Calculated properties

formula	case	method	remark	result
As-for-Si substitution at the (211) twin boundary in C11b WSi2	0.85 nm² per solute atom	RPBE	not checked against measurements	solute segregation energy to the energetically preferred site from a substitutional site in bulk WSi2 (negative if bound) -0.71 eV
substitutional Al on W sites at the WSi2(110)/TiN(111) interface (tetragonal WSi2, Ti-terminated TiN)	solute occupying the most compressed W site, one per 0.71 nm², surface cells matched 4:9, rotated by 0.2°, TiN strained 1.2% and 0.4%	r2SCAN meta-GGA	not checked against measurements; an idealized interface, with no sites tried inside the TiN	segregation energy E_seg (zero: solute substituting in bulk WSi2, negative: bound) -0.53 eV
W on the Si site at the coincidence interface between tetragonal WSi2(110) and Ta-terminated TaN(0001) in the WC structure	antisite substitution for Si at a distance of 1.0 Å from the interface plane, one antisite per 0.71 nm², 4:9 surface-cell coincidence, 0.2° rotation, strain on TaN 3.1% and 2.3%	r2SCAN meta-GGA	not checked against measurements; an idealized interface, with no sites tried inside the TaN	segregation energy E_seg (zero: solute substituting in bulk WSi2, negative: bound) -3.15 eV